Simulation summary

saddle point for the gas-phase Al(CH$_{3}$)$_{2}$Cl + PH$_{3}$ → Al(CH$_{3}$)$_{2}$(PH$_{2}$) + HCl protonolysis reaction, singlet path | ωB97X-D3(BJ) | breaking Al–Cl bond length 2.50 angstrom | MBO of the breaking Al–Cl bond 0.45 | breaking H–P bond length 1.89 angstrom | MBO of the breaking H–P bond 0.32 | Al···P separation in the nascent bond 2.38 angstrom | Mayer bond order of the developing aluminum–phosphorus bond 0.81
ligand-exchange pathway from MoH$_{2}$(O)Cl$_{2}$ + AlH$_{3}$ to MoH$_{3}$(O)Cl + AlH$_{2}$Cl in the gas phase | ωB97X-D3(BJ) | r_Al–Cl (new bond in product 2) 2.10 angstrom | second-product Mayer bond order for the newly created Al–Cl bond 1.18 | charge on the aluminum centre in the second product by Hirshfeld partitioning 0.52 e